First-principles data

## NbWSe3S, sheet, +3.2% biaxial strain in its plane
PBEsol results
mean NN distance: 2.499 Å
vertical height h between the lowest and highest atoms: 3.337 Å
minimum first-shell coordination distance d_min of S: 2.423 Å
longest S bond length in the first coordination shell: 2.474 Å

## PbSe₂O₅ [No. 14], uniaxially strained by -1.5% along [010], zero transverse strain
r2SCAN results
mean NN distance: 1.801 Å
minimum first-shell coordination distance d_min of Se: 1.670 Å
longest Se bond length in the first coordination shell: 1.857 Å

## Ge₃Si₂C₃ [No. 6], +2.4% biaxial (100) strain at constant perpendicular cell length
PBEsol results
mean NN distance: 1.880 Å
minimum first-shell coordination distance d_min of C: 1.559 Å
longest C bond length in the first coordination shell: 2.075 Å

## Lu₂CH₂ [No. 119], at the lattice parameters of Y₂CH₂
r2SCAN results
mean NN distance: 2.227 Å
average of the 5 shortest interatomic distances from the Lu site: 2.265 Å

## SrSnBi₂ [No. 139], uniaxially strained by +1.6% along [110], zero transverse strain
PBEsol results
mean NN distance: 3.419 Å
minimum first-shell coordination distance d_min of Bi: 3.416 Å
longest Bi bond length in the first coordination shell: 3.637 Å

## ZrRu₃C [No. 221], [001], [110] shear strain component = +3%
PBE results
mean NN distance: 2.208 Å
minimum first-shell coordination distance d_min of Zr: 2.862 Å
longest Zr bond length in the first coordination shell: 2.923 Å

## ZrTiSe4, sheet
PBEsol results
mean NN distance: 2.575 Å
vertical height h between the lowest and highest atoms: 3.184 Å
unit-cell parameter a: 3.605 Å
lattice constant b: 6.248 Å
average of the 6 shortest interatomic distances from the Zr site: 2.653 Å

## MnFe₂Pt₂Co₇ [No. 25], [100], [010] shear strain component = +3%
PBE results
mean NN distance: 2.504 Å
minimum first-shell coordination distance d_min of Pt: 2.566 Å
longest Pt bond length in the first coordination shell: 2.774 Å

## K₃TaO₈ [No. 121], +1.5% biaxial (001) strain at constant perpendicular cell length
r2SCAN results
mean NN distance: 1.847 Å
minimum first-shell coordination distance d_min of K: 2.714 Å
longest K bond length in the first coordination shell: 2.836 Å

## B2 RuAl, +2% biaxial (001) strain at constant perpendicular cell length
PBEsol results
mean NN distance: 2.612 Å
minimum first-shell coordination distance d_min of Al: 2.612 Å
longest Al bond length in the first coordination shell: 2.612 Å

## Nb3Ga [Pm-3m], on the lattice of Nb3Si
PBEsol results
mean NN distance: 2.846 Å
average of the 12 shortest interatomic distances from the Ga site: 2.846 Å

## MnSO4 [Cmcm], +1.5% biaxial strain in the (100) plane, other dimensions held
PBE results
mean NN distance: 1.591 Å
minimum first-shell coordination distance d_min of S: 1.476 Å
longest S bond length in the first coordination shell: 1.513 Å

## Zr4Co7Ge6 [Im-3m], +3.6% biaxial strain in the (111) plane, other dimensions held
PBE results
mean NN distance: 2.552 Å
minimum first-shell coordination distance d_min of Co: 2.453 Å
longest Co bond length in the first coordination shell: 2.595 Å

## ordered Sn₀.₅Si₀.₅O₂ [No. 3], +2% biaxial (001) strain at constant perpendicular cell length
PBE results
mean NN distance: 1.725 Å
minimum first-shell coordination distance d_min of Si: 1.625 Å
longest Si bond length in the first coordination shell: 1.653 Å

## BaCa7Zn4S12 [Pm], on the lattice of BaSr7Zn4S12
PBE results
mean NN distance: 2.551 Å
average distance from the Ca site to its first coordination shell: 3.155 Å

## Mg₄TiSnO₈ [No. 216], [110], [001] shear strain component = +4.5%
r2SCAN results
mean NN distance: 1.944 Å
minimum first-shell coordination distance d_min of Mg: 2.041 Å
longest Mg bond length in the first coordination shell: 2.116 Å

## BiCl₃, ultrathin sheet
PBE results
mean NN distance: 2.757 Å
vertical height h between the lowest and highest atoms: 3.132 Å
unit-cell parameter a: 7.155 Å
average of the 2 shortest interatomic distances from the Cl site: 2.757 Å

## Zr₅C₂O₃ [No. 166], at the lattice parameters of Zr₅C₂N₃
PBEsol results
mean NN distance: 2.270 Å
average of the 6 shortest interatomic distances from the O site: 2.310 Å

## RbCl [Pm-3m], +3% biaxial strain in the (111) plane, other dimensions held
PBE results
mean NN distance: 3.464 Å
minimum first-shell coordination distance d_min of Cl: 3.464 Å
longest Cl bond length in the first coordination shell: 3.557 Å

## TiSi3O8 [P3m1], +4.5% biaxial strain in the (10-10) plane, other dimensions held
r2SCAN results
mean NN distance: 1.668 Å
minimum first-shell coordination distance d_min of Ti: 1.807 Å
longest Ti bond length in the first coordination shell: 1.909 Å

## B31 RhGe, [001], [010] shear strain component = +1.2%
PBE results
mean NN distance: 2.493 Å
minimum first-shell coordination distance d_min of Ge: 2.493 Å
longest Ge bond length in the first coordination shell: 2.914 Å

## WTiC₂ [No. 156], at the lattice parameters of WSiC₂
PBE results
mean NN distance: 1.965 Å
average of the 4 shortest interatomic distances from the Ti site: 1.971 Å

## Cu3Au-type PdAu₃, uniaxially strained by +3% along [001], zero transverse strain
PBEsol results
mean NN distance: 2.848 Å
minimum first-shell coordination distance d_min of Pd: 2.848 Å
longest Pd bond length in the first coordination shell: 2.891 Å

## ZrTiSn₂S₈ [No. 12], -3.6% biaxial (001) strain at constant perpendicular cell length
r2SCAN results
mean NN distance: 2.474 Å
minimum first-shell coordination distance d_min of Sn: 2.506 Å
longest Sn bond length in the first coordination shell: 2.579 Å